Computed values

1. Ga2SeTe [Cm, No. 8]: r2SCAN+rVV10 mass density 5.21 g cm⁻³, energy relative to competing phases 18 meV/atom, E_coh 3.35 eV per atom
2. MoRu7 [P-6m2, No. 187]: r²SCAN mass density 12.15 g cm⁻³, energy relative to competing phases -11 meV/atom, E_coh 6.25 eV per atom, density of states at the Fermi level 0.75 per eV per atom
3. CoCr2CuTe6 [P3m1, No. 156]: r²SCAN mass density 6.60 g cm⁻³, energy relative to competing phases 28 meV/atom, E_coh 3.22 eV per atom, density of states at the Fermi level 0.36 per eV per atom
4. Au4Ti [I4/m, No. 87]: r²SCAN mass density 16.34 g cm⁻³, energy relative to competing phases -12 meV/atom, density of states at the Fermi level 0.38 per eV per atom
5. CuFeSc2O5 [R3m]: r2SCAN+U mass density 4.44 g cm⁻³
6. CrO6V3 [P1, No. 1]: r2SCAN+U mass density 4.98 g cm⁻³, energy relative to competing phases 6 meV/atom
7. chalcopyrite AlCuSe2: r2SCAN+rVV10 mass density 4.83 g cm⁻³, energy relative to competing phases -35 meV/atom, E_coh 4.06 eV per atom; vs experimental value: density = 4.7 g/cm³ (chalcopyrite)
8. ScTiN2 [R-3m]: r²SCAN mass density 4.87 g cm⁻³, energy relative to competing phases -1 meV/atom, E_coh 6.64 eV per atom
9. Na3BiNi2O6 [C2/m]: r2SCAN+U mass density 6.02 g cm⁻³, energy relative to competing phases -32 meV/atom
10. KBiO2 [Fdd2]: optB86b-vdW mass density 6.28 g cm⁻³
11. BaIn2Mg2N4 [C2/m, No. 12]: r²SCAN mass density 5.63 g cm⁻³, energy relative to competing phases 86 meV/atom, E_coh 3.79 eV per atom
12. β-O2Te: r2SCAN+D4 mass density 5.73 g cm⁻³, energy relative to competing phases -59 meV/atom; vs experimental value: density = 5.9 g/cm³ (orthorhombic, 298 K)
13. NiSn6V2 [I4/mcm, No. 140]: r²SCAN mass density 7.89 g cm⁻³, energy relative to competing phases 86 meV/atom, E_coh 3.71 eV per atom, density of states at the Fermi level 0.36 per eV per atom
14. HfZn3 [I4/mmm]: r²SCAN mass density 9.73 g cm⁻³, energy relative to competing phases 26 meV/atom, E_coh 2.91 eV per atom, density of states at the Fermi level 0.53 per eV per atom
15. KSb [P21/c, No. 14]: r2SCAN+rVV10 mass density 3.56 g cm⁻³, energy relative to competing phases -42 meV/atom, E_coh 2.43 eV per atom; vs experimental value: density = 3.52 g/cm³ (X-ray)
16. AgAuCF6 [P-1, No. 2]: r2SCAN+rVV10 mass density 5.87 g cm⁻³, energy relative to competing phases 42 meV/atom, E_coh 3.77 eV per atom, density of states at the Fermi level 0.10 per eV per atom
17. CuO8V3 [P-1, No. 2]: r²SCAN mass density 3.79 g cm⁻³, energy relative to competing phases 27 meV/atom, E_coh 5.61 eV per atom
18. BaMnIn3 [Pm-3m]: r²SCAN mass density 6.27 g cm⁻³, energy relative to competing phases 132 meV/atom, E_coh 2.81 eV per atom, density of states at the Fermi level 0.11 per eV per atom
19. Br12CdCr3Cs3Rb [R-3, No. 148]: r2SCAN+rVV10 mass density 4.69 g cm⁻³, energy relative to competing phases 19 meV/atom, E_coh 3.13 eV per atom
20. LaO6Ti3 [P-1, No. 2]: r2SCAN+U mass density 5.46 g cm⁻³, energy relative to competing phases 37 meV/atom
21. F8ScTa [P-1, No. 2]: r2SCAN+rVV10 mass density 5.42 g cm⁻³, E_coh 5.78 eV per atom
22. MgSn2Y3 [P4/mmm, No. 123]: r²SCAN mass density 5.34 g cm⁻³, energy relative to competing phases 60 meV/atom, E_coh 4.12 eV per atom, density of states at the Fermi level 0.62 per eV per atom
23. GaNiS4Sb [Pm, No. 6]: r2SCAN+rVV10 mass density 4.19 g cm⁻³, energy relative to competing phases 17 meV/atom, E_coh 3.84 eV per atom
24. NTa4 [C2/m, No. 12]: r²SCAN mass density 15.81 g cm⁻³, energy relative to competing phases -5 meV/atom, E_coh 7.95 eV per atom, density of states at the Fermi level 0.45 per eV per atom